Computed values

formula  case  method  remark  passivation reaction energy (negative if exothermic) exchanging atoms with grey As and Ge (Fermi level at mid-gap of Ge) [eV]
Ge dangling bond (backed by three O) with As in place of the Ge near the interface of GeO2 on Ge(001)  3.6 Å into the amorphous GeO2 from interface 2  HISS  one site in one model; a nearby site is lower; a lower state of another sort isn't counted; not checked against measurements  -0.56